First-principles data

Compound & Symmetry & Case & Method & Remark & Result \\
\hline
ScTi7In2C4P2 & Cm & close pair & r2SCAN+SOC & - & density of states within about 0.4 eV of the Fermi level 0.477 states/eV per atom \\
Sc$_3$MnAl$_3$Si$_2$ & P31m, #157 & neutral vacant Sc site, periodic cell with 27 atoms & DFT-LDA & not the ground state & density of states within about 0.4 eV of the Fermi level 0.572 states/eV per atom; spin polarisation near the Fermi level -43.31 %; largest spin moment on one atom 2.407 μB \\
Sr$_2$CaAu & Pnma, #62 & - & r2SCAN meta-GGA & - & density of states within about 0.4 eV of the Fermi level 0.876 states/eV per atom \\
LaPd$_2$Al$_3$ & P6/mmm, #191 & - & DFT-LDA & - & density of states within about 0.4 eV of the Fermi level 0.492 states/eV per atom \\
Cr2GaC MAX phase & P63/mmc & Be substituting for Cr, 1 in 16 & r2SCAN meta-GGA & doubtful & density of states within about 0.4 eV of the Fermi level 0.546 states/eV per atom; spin polarisation near the Fermi level 18.31 %; net spin moment of the cell 10.53 μB; largest spin moment on one atom 1.984 μB \\
YCoSb2 & P4/nmm & neutral Co vacancy, 32-atom cell & GGA-PBEsol & - & density of states within about 0.4 eV of the Fermi level 0.599 states/eV per atom; spin polarisation near the Fermi level -4.51 %; net spin moment of the cell 4.846 μB; largest spin moment on one atom 0.873 μB \\
La$_5$Ru$_2$Au & Fmmm, #69 & Ni at the Ru position, site fraction 1/8 & r2SCAN meta-GGA & - & density of states within about 0.4 eV of the Fermi level 0.931 states/eV per atom \\
Ca$_2$AgIn$_5$ & I4/mmm, #139 & neutral vacant In site (next to 4 Ca and 8 In), periodic cell with 32 atoms & GGA-PBEsol & - & density of states within about 0.4 eV of the Fermi level 0.504 states/eV per atom \\
TaNi$_2$Al$_3$ & P4/mmm, #123 & - & BEEF-vdW & - & density of states within about 0.4 eV of the Fermi level 0.418 states/eV per atom \\
Ca2MgZn3 & R-3m & Cd substituting for Zn, 1 in 12 & HSE06 hybrid DFT & - & density of states within about 0.4 eV of the Fermi level 0.492 states/eV per atom \\
Nb$_8$AsP$_7$ & Amm2, #38 & - & r2SCAN+rVV10 & - & density of states within about 0.4 eV of the Fermi level 0.237 states/eV per atom \\
ScTi$_2$VO$_6$ & R3, #146 & - & r2SCAN meta-GGA & doubtful: the run may have ended in a false, metastable or unconverged electronic or spin state & density of states within about 0.4 eV of the Fermi level 0.456 states/eV per atom; spin polarisation near the Fermi level 62.77 %; largest spin moment on one atom 2.099 μB \\
WIrCo$_2$ & Ama2, #40 & Mn at the Co position (next to 6 Co, 2 Ir and 4 W), site fraction 1/16 & HSE06 hybrid DFT & - & density of states within about 0.4 eV of the Fermi level 0.335 states/eV per atom; spin polarisation near the Fermi level 30.83 %; largest spin moment on one atom 3.463 μB \\
Sr$_2$NiCuAs$_2$ & P$\bar{6}$m2, #187 & neutral vacant Cu site, periodic cell with 24 atoms & HISS & doubtful & density of states within about 0.4 eV of the Fermi level 0.326 states/eV per atom \\
Hf$_3$NbO & R$\bar{3}$m, #166 & - & OFR2 & - & density of states within about 0.4 eV of the Fermi level 0.642 states/eV per atom \\
α-MoB2 & P6/mmm & - & r2SCAN+SOC & - & density of states within about 0.4 eV of the Fermi level 0.475 states/eV per atom \\
gamma-Ti$_3$O$_5$ & - & B at the O position (site 1 of 3), site fraction 1/20 & GFN1-xTB (tight binding) & - & density of states within about 0.4 eV of the Fermi level 1.467 states/eV per atom \\
WMn$_2$ & Fd$\bar{3}$m, #227 & neutral W antisite on the Mn site, periodic cell with 24 atoms & OFR2 & - & density of states within about 0.4 eV of the Fermi level 1.238 states/eV per atom \\
Mo$_4$GaTe$_4$S$_4$ & I$\bar{4}$m2, #119 & Se at the S position, site fraction 1/8 & HSE06 hybrid DFT & - & density of states within about 0.4 eV of the Fermi level 0.034 states/eV per atom; spin polarisation near the Fermi level -43.49 %; net spin moment of the cell 2 μB; largest spin moment on one atom 0.225 μB \\
PtPdIn & C2/m & neutral Pt vacancy (next to 4 In, 6 Pd and 2 Pt), 36-atom cell & HSE12 & - & density of states within about 0.4 eV of the Fermi level 0.226 states/eV per atom \\
A15 Nb$_3$Bi & - & - & GGA-PBEsol & - & density of states within about 0.4 eV of the Fermi level 0.659 states/eV per atom \\
Ba$_2$Au$_4$Zn$_3$Ga & P$\bar{4}$m2, #115 & neutral vacant Zn site (4-fold site), periodic cell with 30 atoms & r2SCAN meta-GGA & - & density of states within about 0.4 eV of the Fermi level 0.466 states/eV per atom \\
Hf$_8$C$_3$N$_3$S$_2$ & P$\bar{3}$m1, #164 & neutral vacant C site (site 2 of 2), periodic cell with 48 atoms & GGA-PBEsol & - & density of states within about 0.4 eV of the Fermi level 0.274 states/eV per atom \\
V$_{11}$Mo & Immm, #71 & neutral vacant vanadium site (site 1 of 5), periodic cell with 24 atoms & GGA-PBEsol & - & density of states within about 0.4 eV of the Fermi level 1.469 states/eV per atom \\